Computed values

* orthorhombic K<sub>2</sub>N<sub>2</sub>SO<sub>5</sub> [Pnma, no. 62]: DFT-r2SCAN bulk modulus 31 GPa
* C5H4BrNO3 [Pna21]: r²SCAN+rVV10 number of 2p electrons per nitrogen atom in filled states 1.8, centroid of the occupied N 2p PDOS (E<sub>VBM</sub> = 0) -7.57 eV, number of 4p electrons per bromine atom in filled states 5.1, centroid of the occupied Br 4p PDOS (E<sub>VBM</sub> = 0) -1.38 eV
* monoclinic Ca<sub>8</sub>GaAl<sub>2</sub> intermetallic [C2/m, no. 12]: DFT-r2SCAN elastic stiffness C46 0.2 GPa
* monoclinic gold tin phosphide (AuSn<sub>3</sub>P) [P2<sub>1</sub>/m, no. 11]: r²SCAN+rVV10 mean Bader atomic volume of gold 26.1 Å^3, mean Bader atomic volume of tin 24.1 Å^3, mean Bader atomic volume of phosphorus 26.4 Å^3
* orthorhombic Mg₁₄AlBi [Amm2]: DFT-r2SCAN reflectance at 450 nm 87 %, reflectance at 550 nm 86 %, reflectance at 633 nm 87 %, reflectance at 650 nm 87 %
* monoclinic platinum iridium selenide (Pt<sub>5</sub>IrSe<sub>12</sub>) [C2/m, no. 12]: r²SCAN+rVV10 density of states at the Fermi level 0.22 per eV per atom
* tetragonal titanium phosphide (Ti<sub>3</sub>P) [I-4, no. 82]: DFT-r2SCAN (remark: metallic, and in good metals electrons carry most of the heat) B/G 1.68, speed of longitudinal sound waves 7.62 km s⁻¹, shear sound velocity 4.39 km s⁻¹, average speed of sound 4.88 km s⁻¹, T<sub>D</sub> 584 K, minimum lattice thermal conductivity 1.5 W/(m K)
* Sc2IrSi [Amm2]: DFT-r2SCAN cell volume per atom 18.5 Å^3/atom
* cubic Na<sub>6</sub>O(AsO<sub>4</sub>)Br [F-43m, no. 216]: DFT-r2SCAN cell volume per atom 16.7 Å^3/atom
* triclinic Rb<sub>2</sub>SnSe<sub>2</sub>S [P-1, no. 2]: r²SCAN+rVV10 average Bader charge of Rb 0.82 e, average Bader charge of Sn 1.38 e, average Bader charge of Se -1.00 e, average Bader charge of S -1.01 e
* orthorhombic strontium gold oxide (SrAuO<sub>2</sub>) [Pmma, no. 51]: DFT-HSE06 calculated SOC-corrected band gap 0.00 eV
* triclinic nickel rhodium selenide (Ni<sub>2</sub>RhSe<sub>2</sub>) [P-1, no. 2]: DFT-r2SCAN ε<sub>2</sub>^inter(3 eV) 8.7, ε<sub>2</sub>^inter(5 eV) 6.9
* Cs2PoBr6 [Fm-3m]: r²SCAN+rVV10 d<sub>NN</sub>(Po–Br) 2.77 Å, d<sub>NN</sub>(Cs–Br) 3.87 Å
* monoclinic TiVW<sub>4</sub> intermetallic [C2/m, no. 12]: DFT-r2SCAN mass per unit volume 14.9 g/cm^3
* Ca2Cu4ZnGa3 [P-4m2]: DFT-r2SCAN density of states at the Fermi level 0.45 per eV per atom
* monoclinic manganese gold fluoride (MnAuF<sub>6</sub>) [C2/c, no. 15]: r²SCAN+U average spin moment per Mn atom including induced moments 3 μB, average spin moment per Au atom including induced moments 1 μB
* tetragonal barium silver fluoride (BaAgF<sub>4</sub>) [I4/mcm, no. 140]: DFT-HSE06 calculated minimum direct band gap 3.17 eV
* tetragonal magnesium ruthenium arsenide (MgRu<sub>2</sub>As<sub>2</sub>) [I4/mmm, no. 139]: DFT-r2SCAN ε<sub>2</sub>^inter(3 eV) 12, ε<sub>2</sub>^inter(5 eV) 12
* monoclinic potassium strontium neptunium telluride (K<sub>2</sub>SrNpTe<sub>4</sub>) [P2/m, no. 10]: r²SCAN+rVV10 convex hull distance ΔE<sub>hull</sub> 43 meV/atom, cohesive energy of the solid 3.78 eV atom⁻¹, mass per unit volume 5.06 g/cm^3, E<sub>form</sub> (SOC) -1.444 eV atom⁻¹
* BaCaZr2O6 [Imm2]: DFT-r2SCAN number of 5p electrons per barium atom in filled states 5.9, centroid of the occupied Ba 5p PDOS (E<sub>VBM</sub> = 0) -10.08 eV, number of 4d electrons per zirconium atom in filled states 1.8, centroid of the occupied Zr 4d PDOS (E<sub>VBM</sub> = 0) -2.65 eV, number of 2p electrons per oxygen atom in filled states 5.1, centroid of the occupied O 2p PDOS (E<sub>VBM</sub> = 0) -1.59 eV
* monoclinic La<sub>3</sub>PuO<sub>6</sub>Cl<sub>3</sub> [P2<sub>1</sub>, no. 4]: r²SCAN+U E<sub>f</sub> -3.21 eV atom⁻¹
* rhombohedral manganese titanium sulfide (MnTi<sub>3</sub>S<sub>8</sub>) [R-3m, no. 166]: r²SCAN+rVV10 mean Bader atomic volume of manganese 9.0 Å^3, mean Bader atomic volume of titanium 8.6 Å^3, mean Bader atomic volume of sulfur 25.0 Å^3
* U2ZrS5 [Pnma]: DFT-r2SCAN magnetic moment per atom 0.75 μB per atom
* monoclinic GeClF<sub>3</sub> [P2<sub>1</sub>, no. 4]: r²SCAN+rVV10 cell volume per atom 17.9 Å^3/atom